Relaxed structures from a DFT study of these cases:
- an O vacancy with added H and Cl near the interface of nitrided SiO2 on the polar faces of 4H-SiC
- an O vacancy near the interface of nitrided SiO2 on the polar faces of 4H-SiC

They can include metastable forms and reference structures, such as a clean host or a free molecule. Learned potentials proposed many of the starting structures, and made any amorphous part.

A periodic cell (C83ClH4N13O61Si122, charge +1, net moment 1 μB), relaxed in r2SCAN:
284
Lattice="11.0972 0 0 -0.4268 11.089 0 -0.4669 -0.38 26.8402" pbc="T T T"
C 7.991 0.705 0.548
C 2.033 2.06 0.714
C 6.346 6.515 0.75
C 3.291 7.287 0.686
C 0.216 7.947 0.676
C 10.137 2.939 0.796
N 5.011 1.38 0.925
C 1.223 5.058 0.865
N 8.381 8.789 0.886
N 5.412 9.57 0.866
N 2.457 10.254 0.943
N 10.55 10.974 0.898
N 7.101 3.61 0.971
N 4.199 4.286 0.974
N 9.257 5.825 1.005
Si 7.11 10.013 1.247
Si 9.734 1.138 1.303
Si 6.687 1.905 1.347
Si 5.034 7.858 1.271
Si 2.001 8.557 1.324
Si 10.053 9.292 1.285
Si 1.583 0.328 1.355
Si 3.763 2.59 1.356
Si 0.771 3.332 1.421
Si 8.784 4.136 1.423
Si 5.848 4.778 1.431
Si 2.951 5.515 1.423
Si 8.056 7.079 1.395
Si 4.146 10.762 1.355
Si -0.151 6.25 1.459
C 1.584 0.382 3.249
C 9.69 1.137 3.212
C 6.716 1.861 3.242
C 4.999 7.776 3.192
C 1.999 8.5 3.224
C 10.133 9.242 3.205
C 7.135 10.033 3.183
C 4.148 10.738 3.248
C 3.719 2.595 3.258
C 0.752 3.337 3.291
C 8.838 4.091 3.295
C 5.862 4.831 3.3
C 2.889 5.567 3.293
C -0.113 6.291 3.313
C 7.985 7.061 3.275
Si 8.842 10.493 3.84
Si 6.282 0.146 3.874
Si 3.292 0.875 3.888
Si 0.305 1.61 3.881
Si 8.412 2.358 3.885
Si 5.431 3.094 3.895
Si 2.459 3.833 3.909
Si 10.553 4.565 3.916
Si 7.563 5.332 3.915
Si 4.589 6.067 3.899
Si 1.597 6.791 3.901
Si 9.696 7.543 3.898
Si 6.705 8.304 3.853
Si 3.716 9.013 3.858
Si 0.727 9.745 3.868
C 6.282 0.144 5.779
C 3.296 0.879 5.786
C 0.306 1.612 5.776
C 8.418 2.356 5.781
C 5.439 3.098 5.787
C 2.454 3.839 5.796
C 10.555 4.574 5.799
C 7.564 5.33 5.799
C 4.587 6.069 5.79
C 1.595 6.797 5.794
C 9.695 7.543 5.788
C 6.7 8.289 5.765
C 3.717 9.01 5.769
C 0.734 9.742 5.769
C 8.842 10.485 5.75
Si 1.588 0.376 6.396
Si 9.697 1.114 6.39
Si 6.715 1.864 6.413
Si 3.736 2.605 6.41
Si 0.743 3.34 6.404
Si 8.841 4.088 6.403
Si 5.86 4.828 6.416
Si 2.884 5.568 6.41
Si -0.119 6.309 6.404
Si 7.986 7.055 6.41
Si 5.002 7.789 6.412
Si 2.015 8.518 6.417
Si 10.125 9.263 6.406
Si 7.135 10.004 6.401
Si 4.149 10.735 6.409
C 1.587 0.375 8.28
C 9.693 1.114 8.273
C 6.712 1.872 8.306
C 3.739 2.613 8.292
C 0.741 3.346 8.288
C 8.832 4.098 8.278
C 5.853 4.83 8.307
C 2.883 5.572 8.291
C -0.126 6.321 8.281
C 7.985 7.057 8.304
C 4.996 7.787 8.305
C 2.01 8.523 8.316
C 10.124 9.273 8.303
C 7.131 10.007 8.299
C 4.144 10.739 8.31
Si -0.112 -0.095 8.941
Si 7.993 0.639 8.939
Si 5.008 1.376 8.946
Si 2.042 2.087 8.892
Si 10.101 2.844 8.87
Si 7.137 3.6 8.938
Si 4.152 4.337 8.949
Si 1.171 5.104 8.89
Si 9.277 5.817 8.924
Si 6.279 6.555 8.941
Si 8.419 8.783 8.936
Si 5.426 9.503 8.945
Si 3.293 7.288 8.955
Si 0.298 8.032 8.951
Si 2.435 10.245 8.955
C 10.089 2.847 10.721
C 7.992 0.648 10.841
C 5.003 1.382 10.846
C 2.052 2.081 10.753
C 7.142 3.609 10.834
C 1.167 5.122 10.752
C 9.279 5.822 10.817
C 6.278 6.557 10.836
C 8.418 8.797 10.826
C 5.414 9.496 10.843
C -0.108 -0.078 10.85
C 4.15 4.343 10.857
C 3.279 7.285 10.859
C 0.282 8.035 10.858
C 2.424 10.245 10.864
Si 0.733 3.351 11.159
Si 8.87 4.093 11.43
Si 7.995 7.066 11.427
Si 1.591 0.412 11.517
Si 9.708 1.162 11.466
Si 6.71 1.89 11.471
Si 3.708 2.619 11.475
Si 5.866 4.837 11.487
Si 2.844 5.558 11.498
Si -0.12 6.297 11.493
Si 4.982 7.764 11.495
Si 1.983 8.514 11.496
Si 10.118 9.299 11.488
Si 7.118 10.013 11.457
Si 4.138 10.741 11.469
C 0.743 3.339 12.882
C 8.913 4.088 13.324
C 8.008 7.076 13.281
C 7.106 10.015 13.336
C 4.138 10.728 13.347
C 9.725 1.186 13.388
C 6.704 1.896 13.363
C 3.697 2.628 13.378
C 5.91 4.841 13.398
C 2.827 5.521 13.431
C -0.122 6.274 13.445
C 4.963 7.73 13.412
C 1.969 8.504 13.377
C 10.111 9.334 13.391
C 1.596 0.434 13.501
Si 0.369 1.861 13.928
Si 8.429 2.411 13.949
Si 2.22 3.757 13.903
Si -0.365 4.408 13.906
Si 7.667 5.359 13.917
Si 6.697 8.261 13.945
Si 3.683 9.001 13.94
Si 6.26 0.161 13.962
Si 3.339 0.905 14.021
Si 5.426 3.139 14.018
Si 9.677 7.607 13.968
Si 8.785 10.561 13.98
Si 4.552 5.969 14.07
Si 1.57 6.755 14.098
Si 0.716 9.763 14.087
C 0.755 3.333 15.204
H 6.711 8.22 15.418
O 7.931 5.524 15.526
O 3.64 0.993 15.639
O 3.486 8.955 15.562
O 8.51 10.652 15.601
N 6.241 0.3 15.697
O 4.547 5.654 15.703
N 9.498 7.807 15.677
N 5.393 3.084 15.769
N 0.735 9.452 15.833
N 1.633 6.819 15.873
Cl 8.631 2.612 15.987
Si 5.078 1.44 16.318
H 0.736 3.313 16.293
Si 2.134 8.461 16.32
Si 8.973 6.356 16.443
Si 7.162 10.74 16.563
O 10.346 5.475 16.694
Si -0.628 8.804 16.715
Si 5.021 4.478 16.752
H 6.916 9.39 17.064
Si 0.603 6.275 17.185
O 6.133 5.171 17.714
O 0.029 7.707 17.729
O 7.753 0.643 17.825
O 3.93 3.909 17.848
O 8.209 6.795 17.768
O 2.596 8.457 17.845
O 4.906 1.488 17.929
O 9.739 9.704 17.851
O 1.153 5.658 18.6
Si 6.881 6.329 18.557
O 0.312 0.63 18.84
Si 4.012 2.571 18.778
O 5.956 7.639 18.788
O 2.53 1.982 19.013
Si 10.02 10.473 19.249
Si 7.598 0.329 19.395
Si 2.466 8.842 19.4
O 2.111 10.419 19.445
Si 1.737 0.731 19.613
O 6.012 10.285 19.566
O 9.033 -0.223 19.859
O 7.459 5.743 19.936
Si 5.517 8.76 19.877
Si 0.683 6.357 20.033
O 10.146 6.192 20.128
O 1.41 7.823 20.098
O 3.922 8.697 20.066
O 7.427 1.74 20.159
O 4.662 2.8 20.23
O -0.36 9.787 20.57
Si 8.817 5.502 20.783
O 8.954 3.88 20.943
O 1.395 0.858 21.207
O 6.179 8.325 21.28
Si 7.933 2.693 21.382
O 1.209 5.628 21.387
Si 5.143 2.603 21.758
Si 0.208 10.646 21.849
O 6.562 3.367 21.946
O 5.443 1.056 22.168
O 8.566 6.18 22.221
O 7.577 10.37 22.181
O 8.654 1.788 22.519
Si 6.588 9.163 22.586
O 10.515 -0.022 22.801
O 3.988 3.108 22.755
O 1.273 9.884 22.808
Si 8.961 0.276 23.014
Si 1.305 5.768 22.99
O 5.302 9.803 23.316
O 2.355 6.912 23.439
Si 7.733 6.604 23.517
Si 5.275 0.239 23.555
O 1.836 4.364 23.558
O 7.341 8.16 23.562
O 6.402 5.691 23.666
O -0.09 6.12 23.722
O 3.712 0.229 23.883
Si 3.19 3.649 24.04
Si 2.041 10.345 24.165
O 8.603 -0.016 24.585
O 4.595 7.304 24.702
O 6.13 0.887 24.794
O 4.205 4.665 24.788
Si 5.301 5.846 24.826
O 8.644 6.483 24.827
Si 2.998 7.515 24.783
O 2.583 9.048 24.941
O 1.508 0.111 25.139
O 2.654 2.522 25.073
Si 10.146 6.034 25.087
O -0.051 2.133 25.204
O 8.279 2.362 25.346
Si 7.598 0.866 25.511
O 10.022 4.453 25.466
Si 1.429 1.639 25.675
Si 9.746 2.899 25.812
O 2.53 6.691 26.118
O -0.275 7.142 26.111
O 6.138 5.853 26.207
H 0.804 4.682 26.615

A periodic cell (C83ClH4N13O61Si122), relaxed in HSE06:
284
Lattice="11.0972 0 0 -0.4268 11.089 0 -0.4669 -0.38 26.8402" pbc="T T T"
C 7.991 0.701 0.565
C 2.035 2.06 0.731
C 3.291 7.291 0.703
C 0.208 7.943 0.689
C 10.134 2.936 0.82
C 6.338 6.517 0.763
N 5.01 1.378 0.949
C 1.219 5.058 0.886
N 8.376 8.787 0.909
N 5.408 9.567 0.891
N 10.547 10.97 0.919
N 7.099 3.608 0.993
N 4.197 4.285 0.996
N 9.251 5.823 1.027
N 2.453 10.25 0.963
Si 9.733 1.133 1.329
Si 5.028 7.855 1.303
Si 1.994 8.55 1.345
Si 10.049 9.287 1.311
Si 7.106 10.008 1.275
Si 1.581 0.324 1.378
Si 6.685 1.903 1.371
Si 3.764 2.59 1.384
Si 0.77 3.331 1.444
Si 2.949 5.517 1.444
Si 8.049 7.077 1.418
Si 4.142 10.759 1.384
Si 8.779 4.136 1.45
Si 5.845 4.778 1.454
Si -0.158 6.249 1.483
C 9.686 1.135 3.229
C 4.994 7.776 3.213
C 1.993 8.499 3.24
C 10.128 9.24 3.221
C 7.131 10.032 3.2
C 1.58 0.381 3.264
C 6.713 1.859 3.258
C 3.715 2.594 3.276
C 0.749 3.335 3.308
C 8.834 4.089 3.314
C 5.858 4.831 3.317
C 2.885 5.567 3.309
C -0.118 6.29 3.331
C 7.979 7.059 3.291
C 4.143 10.736 3.267
Si 6.278 0.143 3.891
Si 3.288 0.872 3.904
Si 0.302 1.607 3.897
Si 8.409 2.355 3.901
Si 5.429 3.092 3.91
Si 2.456 3.832 3.925
Si 10.55 4.563 3.933
Si 7.559 5.331 3.932
Si 4.586 6.066 3.917
Si 1.593 6.79 3.917
Si 9.691 7.541 3.914
Si 6.7 8.302 3.87
Si 3.71 9.009 3.875
Si 0.723 9.741 3.882
Si 8.84 10.488 3.856
C 6.276 0.143 5.789
C 3.29 0.878 5.796
C 0.3 1.612 5.786
C 8.413 2.355 5.791
C 5.434 3.098 5.796
C 2.449 3.839 5.805
C 10.55 4.574 5.809
C 7.558 5.33 5.809
C 4.582 6.068 5.8
C 1.59 6.796 5.803
C 9.688 7.543 5.797
C 6.695 8.289 5.775
C 3.711 9.009 5.779
C 0.728 9.741 5.777
C 8.837 10.484 5.76
Si 1.581 0.375 6.402
Si 9.69 1.114 6.397
Si 6.708 1.864 6.42
Si 3.729 2.605 6.416
Si 0.737 3.34 6.412
Si 8.834 4.089 6.409
Si 5.853 4.829 6.424
Si 2.877 5.569 6.417
Si -0.126 6.311 6.409
Si 7.979 7.057 6.418
Si 4.995 7.79 6.419
Si 2.008 8.519 6.423
Si 10.118 9.264 6.413
Si 7.129 10.005 6.409
Si 4.141 10.735 6.417
C 1.582 0.373 8.28
C 9.689 1.111 8.275
C 6.707 1.87 8.308
C 3.735 2.611 8.293
C 0.737 3.344 8.292
C 8.827 4.096 8.28
C 5.848 4.829 8.31
C 2.878 5.57 8.293
C -0.131 6.319 8.282
C 7.98 7.055 8.307
C 4.991 7.786 8.308
C 2.005 8.52 8.319
C 10.12 9.271 8.305
C 7.126 10.005 8.302
C 4.139 10.737 8.313
Si -0.118 -0.094 8.937
Si 7.987 0.64 8.936
Si 5 1.376 8.943
Si 2.036 2.086 8.886
Si 10.093 2.844 8.864
Si 7.13 3.6 8.935
Si 4.144 4.336 8.947
Si 1.163 5.106 8.886
Si 9.27 5.817 8.92
Si 6.271 6.555 8.939
Si 0.291 8.032 8.947
Si 8.412 8.783 8.933
Si 5.418 9.503 8.942
Si 3.286 7.288 8.952
Si 2.428 10.245 8.952
C 2.048 2.077 10.744
C 10.084 2.844 10.713
C 1.163 5.12 10.745
C -0.113 -0.081 10.844
C 7.988 0.646 10.835
C 4.998 1.379 10.841
C 7.137 3.607 10.829
C 9.275 5.819 10.812
C 6.273 6.554 10.832
C 8.413 8.795 10.821
C 5.409 9.493 10.838
C 4.145 4.341 10.852
C 3.274 7.281 10.855
C 0.277 8.032 10.853
C 2.418 10.241 10.859
Si 0.733 3.345 11.137
Si 9.705 1.157 11.45
Si 8.868 4.087 11.414
Si 7.993 7.061 11.412
Si 7.115 10.009 11.441
Si 1.589 0.408 11.502
Si 6.707 1.885 11.455
Si 3.705 2.613 11.46
Si 5.863 4.832 11.474
Si 2.842 5.553 11.485
Si -0.122 6.292 11.479
Si 4.979 7.759 11.482
Si 1.981 8.508 11.481
Si 10.114 9.295 11.473
Si 4.135 10.736 11.454
C 0.736 3.338 12.859
C 6.697 1.895 13.348
C 8.909 4.086 13.309
C 8.003 7.074 13.268
C 7.1 10.015 13.32
C 4.131 10.725 13.334
C 9.721 1.184 13.372
C 3.69 2.627 13.365
C 5.905 4.839 13.387
C 2.82 5.516 13.419
C -0.13 6.271 13.432
C 4.957 7.725 13.401
C 1.961 8.5 13.365
C 10.104 9.332 13.378
C 1.589 0.433 13.487
Si 6.253 0.16 13.937
Si 0.364 1.859 13.899
Si 8.425 2.407 13.922
Si 2.213 3.752 13.875
Si -0.371 4.402 13.877
Si 7.665 5.355 13.896
Si 9.674 7.601 13.946
Si 6.693 8.26 13.923
Si 3.678 8.996 13.92
Si 3.334 0.902 13.997
Si 5.42 3.136 13.996
Si 8.779 10.559 13.957
Si 4.547 5.962 14.05
Si 1.563 6.749 14.076
Si 0.711 9.76 14.062
C 0.747 3.328 15.17
H 6.712 8.226 15.397
O 7.936 5.52 15.506
O 3.477 8.947 15.543
O 3.636 0.992 15.617
O 8.502 10.649 15.579
N 6.233 0.304 15.674
O 4.54 5.644 15.687
N 9.499 7.802 15.66
N 5.385 3.082 15.752
N 0.73 9.447 15.809
N 1.623 6.814 15.857
Cl 8.629 2.604 15.961
Si 5.069 1.44 16.289
H 0.728 3.305 16.258
Si 2.121 8.456 16.287
Si 8.973 6.353 16.42
Si 7.153 10.744 16.528
Si 5.016 4.473 16.731
O 10.341 5.473 16.687
Si -0.626 8.799 16.689
H 6.901 9.396 17.035
Si 0.595 6.277 17.167
O 6.123 5.173 17.699
O 8.202 6.788 17.744
O 0.023 7.705 17.711
O 7.748 0.639 17.798
O 3.938 3.905 17.843
O 2.576 8.464 17.817
O 9.764 9.707 17.833
O 4.896 1.483 17.902
Si 6.88 6.323 18.535
O 1.139 5.662 18.59
O 0.297 0.643 18.837
Si 4.008 2.559 18.756
O 5.961 7.633 18.785
O 2.523 1.976 18.985
Si 10.019 10.474 19.231
Si 7.595 0.317 19.361
Si 2.452 8.844 19.367
O 2.091 10.417 19.426
O 6.006 10.28 19.536
Si 1.728 0.733 19.595
O 9.02 -0.249 19.827
O 7.462 5.739 19.914
Si 5.507 8.761 19.855
Si 0.673 6.362 20.019
O 3.912 8.701 20.026
O 7.428 1.72 20.139
O 10.139 6.184 20.127
O 1.4 7.828 20.074
O 4.64 2.759 20.222
O -0.364 9.81 20.566
Si 8.81 5.488 20.767
O 8.943 3.865 20.912
O 1.398 0.872 21.188
O 6.15 8.346 21.27
Si 7.922 2.681 21.355
O 1.195 5.657 21.387
Si 5.133 2.59 21.747
Si 0.204 10.672 21.841
O 6.55 3.361 21.904
O 5.449 1.057 22.186
O 8.553 6.14 22.213
O 7.595 10.359 22.175
O 8.629 1.787 22.506
Si 6.594 9.164 22.575
O 10.511 0.013 22.786
O 3.991 3.102 22.751
O 1.264 9.919 22.808
Si 8.954 0.283 23.01
Si 1.295 5.769 22.992
O 5.33 9.812 23.329
O 1.845 4.359 23.52
Si 7.733 6.585 23.511
O 2.332 6.911 23.457
O 7.349 8.14 23.525
Si 5.287 0.24 23.573
O 6.403 5.683 23.687
O -0.092 6.096 23.745
O 3.725 0.219 23.891
Si 3.189 3.65 24.029
Si 2.038 10.356 24.168
O 8.596 -0.011 24.577
O 4.581 7.302 24.671
O 6.136 0.886 24.812
O 4.197 4.669 24.775
Si 5.29 5.852 24.834
O 8.648 6.484 24.817
Si 2.989 7.516 24.793
O 2.567 9.049 24.929
O 1.517 0.128 25.143
O 2.644 2.535 25.068
Si 10.14 6.029 25.11
O -0.046 2.146 25.231
O 8.289 2.351 25.365
Si 7.603 0.861 25.53
O 10.006 4.453 25.493
Si 1.433 1.649 25.694
Si 9.747 2.898 25.844
O 2.55 6.712 26.139
O -0.292 7.133 26.137
O 6.098 5.872 26.224
H 0.794 4.682 26.637
